DFT results

At the transition-state theory on rev-vdW-DF2//r²SCAN+rVV10 level, the reaction NiCp2 → C10H9Ni* + H* (by C-H scission; NiCp2 = bis(cyclopentadienyl)nickel) at a full inhibitor layer of aniline (bound by aniline → C6H6N* + ½ H2; 5.4 per nm²), less one molecule per cell, on clean Cu(111) surface (1.48 nm² cell, gas at 10 Pa) (remark: not checked against measurements; with estimated vibrations) shows an Arrhenius E_a of the reaction from the adsorbed state at 250 °C of 2.99 eV, a log10 of the forward rate constant from the adsorbed state (s⁻¹) at 250 °C of -15.6, a log10 of the backward rate constant (s⁻¹) at 250 °C of 7.8 and a base-10 logarithm of the reactive sticking coefficient, 250 °C of -28.4.

According to optB88-vdW//r²SCAN+rVV10, the reaction [C6H6N]H* + Ru(EtCp)2 → [C6H6N]Ru(EtCp)* + EtCpH (Ru(EtCp)2 = bis(ethylcyclopentadienyl)ruthenium) at a full inhibitor layer of aniline (bound by aniline → aniline*; 3.3 per nm²) on amorphous HfO2 with a surface F density of 6.7 nm⁻² (1.19 nm² cell) (remark: not checked against measurements; a spectator ligand has slipped on or left its metal; one patch of a glass that a learned potential made; the slab has a lower form) has an adsorbed-product state energy with respect to the isolated reactants of 2.36 eV.

At the rev-vdW-DF2//r²SCAN+rVV10 level, the reaction MoO2Cl2 → MoO2Cl* + Cl* at a full inhibitor layer of aniline (bound by aniline → C6H6N* + ½ H2; 3.3 per nm²) on clean Ru(10-10) surface (0.92 nm² cell) (remark: not checked against measurements; its electronic state is in doubt; r2SCAN+rVV10's magnetism here may be an artefact; the inhibitors move aside, over an unknown barrier) shows an adsorbed-product state energy with respect to the isolated reactants of -0.31 eV.

According to r²SCAN+rVV10, the reaction O-H* + Ni(dmap)2 → O-Ni(dmap)* + Hdmap (Ni(dmap)2 = bis(1-dimethylamino-2-propoxo)nickel) on methylated amorphous SiO2 with 2.8 Si-CH3/nm² and 1.4 OH/nm² (model of SiOCH) (1.45 nm² cell) (remark: one patch of a glass that a learned potential made; the slab may have a lower form) has a ZPE(TS) − ZPE(separated reactants) of -0.08 eV.